Computed values

Ce2 Cu2 Mg1 [P4/mbm], (100) surface, 3.9 Å thick layer by PBEsol → computed energy gap 0.00 eV
As3 Ga5 N1 P1 [Cm], (010) surface, 3.8 Å thick layer by r2SCAN → EA 3.41 eV